Co2Si (space group Pnma), (110) surface, 4.4 Å film
functional: r²SCAN
specific surface energy: 2.4 J/m²

Cu7GaSi2 (space group I4/mmm), substitutional lead impurity at the gallium site (PbGa), 1-in-5 replacement
functional: HSE06
density of states N(E) averaged over approximately E_F ± 0.4 eV: 0.246 states/eV per atom

TiAl3 (space group I4/mmm), substitutional magnesium impurity at the titanium site (MgTi) (site 1 of 2), Mg doping level: 25%
functional: r²SCAN
density of states N(E) averaged over approximately E_F ± 0.4 eV: 0.408 states/eV per atom

Pt8Au (space group I4/mmm), neutral interstitial oxygen (O_i), supercell of 27 atoms
functional: r²SCAN
density of states N(E) averaged over approximately E_F ± 0.4 eV: 1.269 states/eV per atom